At the r2SCAN+rVV10 with HSE06 band edges level, the V_{Cs} defect in orthorhombic CsYCdSe3 (#63) (remark: further charges may be stable) shows a number of unpaired spins in charge state 0 of 1 and a number of unpaired spins in charge state -1 of 0.00. According to r2SCAN+rVV10 with HSE06 band edges, vanadium substituting for In in WZ InP has a number of unpaired spins in charge state +1 of 1 and a number of unpaired spins in charge state 0 of 2. According to r2SCAN+rVV10 with HSE06 band edges, the V_{Se} defect in orthorhombic RbAgSe4 (#19) (Wyckoff site 4a, x = 0.13, y = 0.68, z = 0.62) (remark: further charges may be stable) has a number of unpaired spins in charge state 0 of 0.00, a number of unpaired spins in charge state -1 of 1 and a number of unpaired spins in charge state -2 of 0.00. According to r2SCAN with HSE06 band edges, the Mn_{Ti} defect in monoclinic TiSi2O6 (#15) (remark: further charges may be stable) has a number of unpaired spins in charge state 0 of 3, a number of unpaired spins in charge state -1 of 4 and a number of unpaired spins in charge state -2 of 5. At the r2SCAN with HSE06 band edges level, the V_{Cu} defect in trigonal Cu2ScGaO4 (#164) shows a number of unpaired spins in charge state 0 of 1 and a number of unpaired spins in charge state -1 of 0.00. According to r2SCAN with HSE06 band edges, the N_{O} defect in petedunnite (CaZnSi2O6) (#15) (on the 8f position with (x, y, z) = (0.15, 0.02, 0.01)) has a number of unpaired spins in charge state +1 of 0.00, a number of unpaired spins in charge state 0 of 1 and a number of unpaired spins in charge state -1 of 0.00. At the r2SCAN with HSE06 band edges level, N on O's site in SrTe3O8 (P42/m) (site 4j at 0.32 0.95 0) (remark: further charges may be stable) shows a number of unpaired spins in charge state +3 of 0.00, a number of unpaired spins in charge state 0 of 1 and a number of unpaired spins in charge state -1 of 0.00. According to r2SCAN with HSE06 band edges, the H_{i} defect in trigonal Ba5Ta4O15 (#164) has a number of unpaired spins in charge state +1 of 0.00, a number of unpaired spins in charge state 0 of 1 and a number of unpaired spins in charge state -1 of 0.00. According to r2SCAN with HSE06 band edges, the V_{O} defect in hexagonal SrBe3O4 (#190) (2d site at (2/3, 1/3, 0.25)) (remark: further charges may be stable) has a number of unpaired spins in charge state +2 of 0.00, a number of unpaired spins in charge state +1 of 1 and a number of unpaired spins in charge state 0 of 0.00. According to r2SCAN with HSE06 band edges, the La_{Ge} defect in zinc-blende Ge0.5Si0.5 has a number of unpaired spins in charge state +1 of 0.00, a number of unpaired spins in charge state 0 of 1 and a number of unpaired spins in charge state -1 of 0.00. At the r2SCAN with HSE06 band edges level, the Li_{Sr} defect in monoclinic SrHg2O2Cl2 (#14) (remark: further charges may be stable) shows a number of unpaired spins in charge state 0 of 1 and a number of unpaired spins in charge state -1 of 0.00. According to r2SCAN with HSE06 band edges, the N_{i} defect in monoclinic ordered Sc0.25Ga0.75N (#8) has a number of unpaired spins in charge state +2 of 1, a number of unpaired spins in charge state +1 of 0.00, a number of unpaired spins in charge state 0 of 1 and a number of unpaired spins in charge state -1 of 0.00. According to r2SCAN with HSE06 band edges, the V_{Mg} defect in chalcopyrite MgSiAs2 has a number of unpaired spins in charge state -1 of 1 and a number of unpaired spins in charge state -2 of 0.00. According to r2SCAN with HSE06 band edges, the Mn_{In} defect in orthorhombic ordered In0.5Al0.5N (#26) has a number of unpaired spins in charge state +2 of 2, a number of unpaired spins in charge state +1 of 3, a number of unpaired spins in charge state 0 of 4 and a number of unpaired spins in charge state -1 of 5. At the r2SCAN with HSE06 band edges level, the W_{i} defect in monoclinic V2WO8 (#8) (remark: further charges may be stable) shows a number of unpaired spins in charge state +6 of 0.00 and a number of unpaired spins in charge state +5 of 1. According to r2SCAN+rVV10 with HSE06 band edges, the F_{S} defect in anorpiment (As2S3) (#2) (Wyckoff 2i, at 0.31 0.78 0.62 in direct coordinates) has a number of unpaired spins in charge state +1 of 0.00, a number of unpaired spins in charge state 0 of 1 and a number of unpaired spins in charge state -1 of 0.00. At the r2SCAN+rVV10 with HSE06 band edges level, the S_{i} defect in monoclinic ordered SrSe0.25S0.75 (#12) shows a number of unpaired spins in charge state +1 of 1, a number of unpaired spins in charge state 0 of 0.00 and a number of unpaired spins in charge state -2 of 0.00. According to r2SCAN+rVV10 with HSE06 band edges, Sb on Sn's site in Sn2TeS3 (C2/m) (site 4g at 0 0.25 0) has a number of unpaired spins in charge state +1 of 0.00, a number of unpaired spins in charge state 0 of 1 and a number of unpaired spins in charge state -1 of 0.00. According to r2SCAN with HSE06 band edges, the V_{Ga} defect in rhombohedral ordered Ga1.5Al0.5O3 (#148) (Wyckoff site 6c, atomic coordinates 0, 0, 0.32) has a number of unpaired spins in charge state -2 of 1 and a number of unpaired spins in charge state -3 of 0.00. According to r2SCAN with HSE06 band edges, Mn on Sb's site in Sr2YSbO6 (P21/c) has a number of unpaired spins in charge state -1 of 3, a number of unpaired spins in charge state -2 of 4 and a number of unpaired spins in charge state -3 of 5. At the r2SCAN with HSE06 band edges level, the Mg_{i} defect in monoclinic Bi2MgO4 (#12) (remark: further charges may be stable) shows a number of unpaired spins in charge state +2 of 0.00, a number of unpaired spins in charge state +1 of 1 and a number of unpaired spins in charge state 0 of 0.00. At the r2SCAN with HSE06 band edges level, Sc vacancy in delafossite CuScO2 (R-3m) (remark: further charges may be stable) shows a number of unpaired spins in charge state -2 of 1 and a number of unpaired spins in charge state -3 of 0.00. At the r2SCAN with HSE06 band edges level, the V_{H} defect in monoclinic KGeH3 (#11) (2e (0.72, 0.25, 0.84)) (remark: From another starting structure this defect rearranged the whole cell, so a lower form exists, its energies are upper limits, and its levels may be wrong) shows a number of unpaired spins in charge state +1 of 0.00, a number of unpaired spins in charge state 0 of 1 and a number of unpaired spins in charge state -1 of 0.00. According to r2SCAN with HSE06 band edges, the Y_{i} defect in rhombohedral YBiO3 (#161) has a number of unpaired spins in charge state +3 of 0.00, a number of unpaired spins in charge state +2 of 1 and a number of unpaired spins in charge state +1 of 0.00. According to r2SCAN with HSE06 band edges, the Si_{V} defect in brannerite-type ZnV2O6 (#12) (remark: further charges may be stable) has a number of unpaired spins in charge state +2 of 1, a number of unpaired spins in charge state 0 of 1 and a number of unpaired spins in charge state -1 of 0.00.